Simulation summary

GaSbO4 [I41md] by HSEsol -> enthalpy of formation -1.75 eV/atom
Y3FeO6 [R3] by DFT (r2SCAN) -> enthalpy of formation -3.23 eV/atom
GdNbH₈ [C2/c, No. 15] by DFT (r2SCAN) -> enthalpy of formation -0.23 eV/atom
Sc2Mn3Ru [P63/mmc] by DFT (r2SCAN) -> enthalpy of formation -0.27 eV/atom
Li₂BaCr₂O₈ [R3̄, No. 148] by DFT (r2SCAN) -> enthalpy of formation -2.33 eV/atom
GdHgCd [P6₃/mmc, No. 194] by DFT (PBE) -> enthalpy of formation -0.42 eV/atom
inverse spinel NiCo₂O₄ [P4₁22, No. 91] by r²SCAN+U -> enthalpy of formation -1.19 eV/atom
Li4NiPtSb2 [I-42d] by DFT (r2SCAN) -> enthalpy of formation -0.61 eV/atom
BaSrZrO₄ [C2/m, No. 12] by DFT (r2SCAN) -> enthalpy of formation -3.37 eV/atom
CeTaN₃ [Pnma, No. 62] by DFT (PBE) -> enthalpy of formation -1.29 eV/atom
Lu₂ScHf₆ [C2/m, No. 12] by DFT (r2SCAN) -> enthalpy of formation 0.04 eV/atom
TaFe₃ [P6₃/mmc, No. 194] by DFT (r2SCAN) -> enthalpy of formation 0.15 eV/atom